copper(II) arsenate [#2] by DFT-r2SCAN → rigidity modulus 39 GPa, modulus of elasticity in tension 98 GPa
ScAsO3 [#160] by DFT-r2SCAN → rigidity modulus 33 GPa, modulus of elasticity in tension 88 GPa
Hf3Cu2Ge3 [#63] by DFT-r2SCAN → rigidity modulus 79 GPa, modulus of elasticity in tension 203 GPa
ordered SrCd0.5Zn1.5 [#8] by DFT-r2SCAN → rigidity modulus 16 GPa, modulus of elasticity in tension 42 GPa
Fe5Al6 [#139] by DFT-r2SCAN → rigidity modulus 100 GPa, modulus of elasticity in tension 236 GPa
CuNbO3F [#2] by r2SCAN+U → rigidity modulus 45 GPa, modulus of elasticity in tension 117 GPa
NbHTe2 [#194] by r2SCAN+rVV10 → rigidity modulus 20 GPa, modulus of elasticity in tension 52 GPa
Sc2PtSi [#38] by DFT-r2SCAN → rigidity modulus 49 GPa, modulus of elasticity in tension 129 GPa
AgCu8Hg4Si3Te8Se8 [#5] by r2SCAN+rVV10 → rigidity modulus 17 GPa, modulus of elasticity in tension 48 GPa
Bi7Ge8NbTe20 [#8] by r2SCAN+rVV10 → rigidity modulus 17 GPa, modulus of elasticity in tension 44 GPa
Zr5N6 [#12] by r2SCAN+rVV10 → rigidity modulus 149 GPa, modulus of elasticity in tension 367 GPa
BaPb15Se16 [#229] by r2SCAN+rVV10 → rigidity modulus 29 GPa, modulus of elasticity in tension 73 GPa
NiGa7Mo8O32 [#42] by r2SCAN+U → rigidity modulus 98 GPa, modulus of elasticity in tension 256 GPa
VGe2 [P6222] by DFT-r2SCAN → rigidity modulus 114 GPa, modulus of elasticity in tension 271 GPa
HfPd5Si [#123] by DFT-r2SCAN → rigidity modulus 70 GPa, modulus of elasticity in tension 188 GPa
NbMnB3 [#63] by DFT-PBEsol → rigidity modulus 229 GPa, modulus of elasticity in tension 547 GPa